First-principles data

When Ni2Li3NaK2O4 in C222 is calculated with r2SCAN (remark: doubtful: the cell and its end members may not have kept one structure), the formation energy referenced to the I4/mmm phases of KNa2NiO2 and KLi2NiO2 is 12.28 meV/atom.